Calculated properties

AuCu2Zn (I-4m2) was studied in DFT-LDA, where its volume equals 12.9 Å³ per atom.

Within MACE-MPA-0 (machine-learned potential), Ag$_{2}$Sb$_{2}$SeS$_{5}$ (Cm, No. 8) is found to have a formation energy of -0.02 eV per atom.

BeHg$_{2}$Zn$_{2}$Se$_{5}$ (I$\bar{4}$m2, No. 119) was studied in TASK, where its hole mass (harmonic mean over directions) equals 0.272 m_e.

Within r2SCAN+D3(BJ), stannite-type Cu$_{2}$ZnSnSe$_{4}$ ((110) biaxial strain, ε = +2%) is found to have an energy relative to the unstrained cell of 6.599 meV/atom and a mean in-plane stress, positive in tension of 2.312 GPa.

LaCu$_{2}$InO$_{4}$ (P$\bar{3}$m1, No. 164) ((0001) biaxial strain, ε = +3%) was studied in HISS+SOC, where its calculated smallest direct gap equals 2.903 eV, its energy relative to the unstrained cell equals 15.70 meV/atom and its mean in-plane stress, positive in tension equals 5.136 GPa.

NaCaLaH$_{6}$ (P3, No. 143) was studied in GGA-PBEsol (remark: doubtful), where its electron effective mass equals 1.46 electron masses.

Within HSE, Ni$_{2}$Ga$_{2}$Sn (P$\bar{3}$m1, No. 164) ((0001) biaxial strain, ε = -4.5%) is found to have a lowest optical phonon at the zone centre (negative if imaginary) of 132.6 cm⁻¹.

Mg$_{3}$HgS$_{4}$ (P$\bar{4}$3m, No. 215) (biaxially strained by +3% in the (110) plane, cell otherwise fixed) was studied in EV93, where its calculated band gap equals 2.25 eV.

Within HSE, Sr$_{4}$Ta$_{2}$O$_{9}$ (P6$_{3}$/m, No. 176) (at the lattice parameters of Ca$_{4}$Ta$_{2}$O$_{9}$) is found to have a calculated band gap of 6.16 eV. Measurements on unstrained Sr4Ta2O9 (cubic) find a band gap of 4.81 eV (powder).

Ti2Tl (I4/mmm) was studied in HSE, where its lowest optical phonon at the zone centre (negative if imaginary) equals 152.7 cm⁻¹.

Within r²SCAN, MgTiGa$_{6}$ (P4/mmm, No. 123) is found to have a resistivity from phonons at 300 K (in the basal plane) of 22.79 μΩ cm, a resistivity from phonons at 300 K (along c) of 18.45 μΩ cm, an electron-phonon coupling constant λ of 0.644 and an electrons' mean free path at 300 K of 5.792 nm.

Sc$_{5}$Al$_{3}$N$_{8}$ (Pmmm, No. 47) was studied in r²SCAN, where its lowest optical phonon at the zone centre (negative if imaginary) equals 98.81 cm⁻¹.